- Li<sub>6</sub>NBr<sub>3</sub> (P2<sub>1</sub>/c): r2SCAN meta-GGA m<sub>h</sub> at 14° to [100] 9.9 m_e, hole effective mass at 14° from the normal to the ab plane 15 m_e, m<sub>h</sub>* along b 22 m_e
- Fr<sub>3</sub>MnBr<sub>5</sub> (I4/mcm): r²SCAN+U+rVV10 hole effective mass m<sub>h</sub>* in the (001) plane 2.6 m_e, hole effective mass along [001] 10 m_e
- SrPd2S4 (P21/m): r2SCAN meta-GGA hole eff. mass (10° from [101]) 1.1 m_e, m<sub>h</sub>* along b 1.9 m_e, hole eff. mass (15° from [10−1]) 3.8 m_e
- Ac<sub>2</sub>PtO<sub>4</sub> (Cmce): r2SCAN meta-GGA hole effective mass along [001] 1.1 m_e, m<sub>h</sub>* along b 1.1 m_e, m<sub>h</sub>* along a 48 m_e
- Ba3Sn2VO9 (C2/m): r²SCAN+U hole eff. mass (26° from [10−1]) 7.1 m_e, m<sub>h</sub>* along b 8.7 m_e, hole eff. mass (6° from [101]) 11 m_e
- C11H21AlO6 (P-1): r²SCAN+rVV10 m<sub>h</sub> at 4° to [100] 4.0 m_e, effective hole mass at 14 degrees from the direction perpendicular to the a–c plane 38 m_e
- LiFeGeO<sub>4</sub> (Imma): r²SCAN+U m<sub>h</sub>* along b 0.83 m_e, m<sub>h</sub>* along a 30 m_e
- Sr<sub>3</sub>Cr<sub>2</sub>NbO<sub>9</sub> (P-3m1): r²SCAN+U hole effective mass m<sub>h</sub>* in the (001) plane 7.0 m_e, hole effective mass along [001] 4.4 m_e